* tetragonal Sr₃Ca₁₂Mg [P4/mmm, No. 123]: DFT-r2SCAN plasma frequency 2.86 eV, rms Fermi velocity 3.21 ×10⁵ m/s, resistivity times mean free path 21.2 ×10⁻¹⁶ Ω m², lowest plasma frequency 2.46 eV, highest plasma frequency 3.04 eV, resistivity times mean free path along best axis 19.1 ×10⁻¹⁶ Ω m²
* trigonal Nb₃Mn₈Ga [P3m1, No. 156]: DFT-r2SCAN plasma frequency 1.43 eV, rms Fermi velocity 1.21 ×10⁵ m/s, resistivity times mean free path 32.7 ×10⁻¹⁶ Ω m², lowest plasma frequency 1.04 eV, highest plasma frequency 1.98 eV, resistivity times mean free path along best axis 18.5 ×10⁻¹⁶ Ω m²
* tetragonal bismuth [I4/mmm, No. 139]: r²SCAN+rVV10 plasma frequency 8.96 eV, rms Fermi velocity 15.3 ×10⁵ m/s, resistivity times mean free path 9.61 ×10⁻¹⁶ Ω m², lowest plasma frequency 5.09 eV, highest plasma frequency 10.37 eV, resistivity times mean free path along best axis 7.30 ×10⁻¹⁶ Ω m²
* Mg5Ag [R32]: DFT-r2SCAN plasma frequency 6.09 eV, rms Fermi velocity 10.6 ×10⁵ m/s, resistivity times mean free path 15.2 ×10⁻¹⁶ Ω m², lowest plasma frequency 5.78 eV, highest plasma frequency 6.66 eV, resistivity times mean free path along best axis 13.2 ×10⁻¹⁶ Ω m²
* tetragonal HfCrIn₅ [P4/mmm, No. 123]: DFT-r2SCAN plasma frequency 4.23 eV, rms Fermi velocity 6.56 ×10⁵ m/s, resistivity times mean free path 20.7 ×10⁻¹⁶ Ω m², lowest plasma frequency 2.34 eV, highest plasma frequency 4.91 eV, resistivity times mean free path along best axis 16.3 ×10⁻¹⁶ Ω m²
* triclinic Co₅Ni₄Ir [P1, No. 1]: DFT-r2SCAN plasma frequency 4.44 eV, rms Fermi velocity 3.38 ×10⁵ m/s, resistivity times mean free path 11.4 ×10⁻¹⁶ Ω m², lowest plasma frequency 4.28 eV, highest plasma frequency 4.54 eV, resistivity times mean free path along best axis 10.0 ×10⁻¹⁶ Ω m²
* rhombohedral Ba₂Pd₆InSi [R3̄m, No. 166]: DFT-r2SCAN plasma frequency 2.08 eV, rms Fermi velocity 1.99 ×10⁵ m/s, resistivity times mean free path 31.2 ×10⁻¹⁶ Ω m², lowest plasma frequency 1.73 eV, highest plasma frequency 2.24 eV, resistivity times mean free path along best axis 28.7 ×10⁻¹⁶ Ω m²
* orthorhombic Au₄InSnBi₂ [Imma, No. 74]: DFT-r2SCAN plasma frequency 7.27 eV, rms Fermi velocity 10.5 ×10⁵ m/s, resistivity times mean free path 10.4 ×10⁻¹⁶ Ω m², lowest plasma frequency 7.01 eV, highest plasma frequency 7.51 eV, resistivity times mean free path along best axis 9.72 ×10⁻¹⁶ Ω m²
* orthorhombic VRhPt [Cmcm, No. 63]: DFT-r2SCAN plasma frequency 4.74 eV, rms Fermi velocity 3.92 ×10⁵ m/s, resistivity times mean free path 8.99 ×10⁻¹⁶ Ω m², lowest plasma frequency 2.90 eV, highest plasma frequency 6.36 eV, resistivity times mean free path along best axis 5.17 ×10⁻¹⁶ Ω m²
* Zr4RhCd [P4/mmm]: DFT-r2SCAN plasma frequency 3.61 eV, rms Fermi velocity 3.97 ×10⁵ m/s, resistivity times mean free path 16.2 ×10⁻¹⁶ Ω m², lowest plasma frequency 2.54 eV, highest plasma frequency 4.04 eV, resistivity times mean free path along best axis 12.9 ×10⁻¹⁶ Ω m²
* rhombohedral Np₂Ir₃Zn [R3̄m, No. 166]: DFT-r2SCAN plasma frequency 3.13 eV, rms Fermi velocity 2.91 ×10⁵ m/s, resistivity times mean free path 16.8 ×10⁻¹⁶ Ω m², lowest plasma frequency 2.98 eV, highest plasma frequency 3.39 eV, resistivity times mean free path along best axis 15.0 ×10⁻¹⁶ Ω m²
* tetragonal PdGa₄Al [I4/mcm, No. 140]: DFT-r2SCAN plasma frequency 4.59 eV, rms Fermi velocity 9.38 ×10⁵ m/s, resistivity times mean free path 23.8 ×10⁻¹⁶ Ω m², lowest plasma frequency 3.46 eV, highest plasma frequency 6.28 eV, resistivity times mean free path along best axis 14.0 ×10⁻¹⁶ Ω m²